Crystal	Space group	Functional	Result
KLi₂ScI₆	R3, #146	r2SCAN+rVV10	mean net atomic charge of K from Bader analysis 0.82 e; mean net atomic charge of Li from Bader analysis 0.91 e; mean net atomic charge of Sc from Bader analysis 1.83 e; mean net atomic charge of I from Bader analysis -0.74 e
Ca₂Al₃O₅(OH)₃	Cmce, #64	r²SCAN	average Bader volume of Ca 11.9 Å³; average Bader volume of Al 3.6 Å³; average Bader volume of O 16.9 Å³; average Bader volume of H 1.9 Å³
BaGe3Se4	Pm	r2SCAN+rVV10	hole effective mass at 2° from the a* axis 0.97 mₑ; m_h* (∥ b) 0.98 mₑ; m* of holes at 2° from the c-axis 1.5 mₑ
ZnIn₂SnCl₆	P1, #1	HSE06	calculated minimum vertical gap between the valence and conduction bands 3.18 eV; calculated energy gap including spin-orbit interaction 2.98 eV; calculated SOC-corrected minimum direct gap 3.08 eV
Ba₅SrIn₆	Immm, #71	r²SCAN	ω_p 1.18 eV; Fermi velocity v_F (rms) 3.25 ×10⁵ m/s; ρ·λ 128 ×10⁻¹⁶ Ω m²; minimum plasma frequency 1.13 eV; ω_p,max 1.26 eV; resistivity–mean free path product along the best axis 112 ×10⁻¹⁶ Ω m²
SrMgGa	C2/m	r²SCAN	mean net atomic charge of Sr from Bader analysis 1.28 e; mean net atomic charge of Mg from Bader analysis 0.80 e; mean net atomic charge of Ga from Bader analysis -2.08 e
Mg₂InPN₄	Pmn2₁, #31	r²SCAN	r2SCAN band gap before spin-orbit correction 2.36 eV
Ca₅Y₃Se₈	R-3m, #166	r2SCAN+rVV10	energy width ΔE of the hyperbolic window 0.00 eV; absorptive part ε_2 of the interband dielectric function averaged from 800 to 2500 nm 2.6